First-principles data

r2SCAN predicts that Mn₄GaGe in Cmcm, #63 has a volume of 15.5 Å³/atom.